First-principles data

| Compound | Case | Theory | Remark | Result |
|---|---|---|---|---|
| Si(111) with a monolayer of F in on-top sites (one per top-layer Si) | recoil ejection of Si from the surface, θ = 0° kick along the outward normal to Si, anchored by 4 Si-Si bonds, 2.36 Å below the highest atom, 1.15 nm² cell, 0 K | PBEsol on r²SCAN geometries | the same calculation in r2SCAN missed its lab check on differences between elements' cohesive energies | single-point removal energy of neutral Si with no geometry optimization 9.00 eV |
| HF-dosed hydroxylated monoclinic HfO2(-111) slab with 2.3 terminal and 2.3 bridging OH nm⁻² and 0.8 HF nm⁻² | recoil ejection of F from the surface, F recoil perpendicular to and away from the surface, site 0.16 Å below the outermost atom, 1 F–Hf surface bond, cell area 1.31 nm², 0 K | RPBE on r²SCAN geometries | not checked against measurements | single-point removal energy of neutral F with no geometry optimization 6.84 eV |